hydrogen interstitial defect in a-In-Zn-O, In/Zn = 2/1, 168-atom sample no. 7 | HSE06 + transition-state theory with r²SCAN prefactors (remark: a learned potential made the glass; the activation energy is too high, to judge by measurements) | log10 of the diffusivity's Arrhenius prefactor in cm²/s (charge +1, 100 to 400 °C): -1.6
hydrogen interstitial defect in a-Ga-Zn-O, Ga/Zn = 1/5, 150-atom sample no. 1 | HSE06 + transition-state theory with r²SCAN prefactors (remark: a learned potential made the glass; the activation energy is too high, to judge by measurements) | log10 of the diffusivity's Arrhenius prefactor in cm²/s (charge +1, 100 to 400 °C): -0.4
an O vacancy in amorphous InGaZnO4, 168-atom sample no. 4 | HISS + transition-state theory with r²SCAN prefactors (remark: a learned potential made the glass; not checked against measurements) | log10 of the diffusivity's Arrhenius prefactor in cm²/s (charge +2, 100 to 400 °C): -0.8
H interstitial in amorphous Ga2O3, 180-atom sample no. 7 | r²SCAN + transition-state theory (remark: a learned potential made the glass; the activation energy is too high, to judge by measurements) | log10 of the diffusivity's Arrhenius prefactor in cm²/s (charge +1, 100 to 400 °C): -2.0
interstitial H in amorphous In-Ga-Zn oxide (In:Ga:Zn = 1:1:4), 156-atom sample no. 5 | r²SCAN + transition-state theory (remark: a learned potential made the glass; the activation energy is too high, to judge by measurements) | log10 of the diffusivity's Arrhenius prefactor in cm²/s (charge +1, 100 to 400 °C): -1.0
H at an interstitial site in amorphous In-Ga-Zn oxide (In:Ga:Zn = 3:2:1 at. ratio), 174-atom sample no. 4 | HSE06 + transition-state theory with r²SCAN prefactors (remark: a learned potential made the glass; the activation energy is too high, to judge by measurements) | log10 of the diffusivity's Arrhenius prefactor in cm²/s (charge +1, 100 to 400 °C): -1.7
oxygen vacancy in amorphous gallium–zinc oxide (Ga:Zn atomic ratio 2:1), 168-atom sample no. 7 | HSE06 + transition-state theory with r²SCAN prefactors (remark: a learned potential made the glass; not checked against measurements; corrected for the glass's own relaxation) | log10 of the diffusivity's Arrhenius prefactor in cm²/s (charge +2, 100 to 400 °C): -1.3
H at an interstitial site in amorphous In-Ga-Zn oxide (In:Ga:Zn = 5:1:3 at. ratio), 168-atom sample no. 5 | HSE06 (relaxed in HSE06) + transition-state theory with r²SCAN prefactors (remark: a learned potential made the glass; the activation energy is too high, to judge by measurements; the highest saddle's energy is only estimated) | log10 of the diffusivity's Arrhenius prefactor in cm²/s (charge +1, 100 to 400 °C): -0.1